Ge2 O7 Sc2 (space group C2/c, no. 15)
functional: LDA
remark: doubtful
hole mass (harmonic mean over directions): 3.197 m_e

Ca1 Co2 La1 Si4 (space group Amm2, no. 38)
functional: r²SCAN
density of states within about 0.2 eV of the Fermi level: 0.569 states/eV per atom

Ni1 Pd1 Si4 Ti2 (space group Pm, no. 6)
functional: r²SCAN
density of states within about 0.2 eV of the Fermi level: 0.553 states/eV per atom

Al3 B1 Co6 Y2 (space group P-6m2, no. 187), uniaxial [0001] strain of -1%
functional: PBEsol
density of states within about 0.4 eV of the Fermi level: 0.998 states/eV per atom
largest spin moment on one atom: 0.000 μB
energy relative to the unstrained cell: 0.626 meV/atom
uniaxial stress, positive in tension: -1.056 GPa

Ag2 Ba1 Ge1 S1 Se3 (space group Cm, no. 8)
functional: r²SCAN
formation energy: -0.87 eV/atom

Nb2V6SiGe3 (space group C2)
functional: MACE-MPA-0 (machine-learned potential)
lowest optical phonon at the zone centre (negative if imaginary): 95.77 cm⁻¹

Ge1 Ir4 Si1 (space group Pmn21, no. 31)
functional: r²SCAN
density of states within about 0.4 eV of the Fermi level: 0.482 states/eV per atom

hexagonal La2O3 (space group P-3m1, no. 164), +3% shear deformation between [1-100] and [0001]
functional: PBEsol
calculated band gap: 3.74 eV
lab value: unstrained La2O3 (P-3m1): band gap 6.0 eV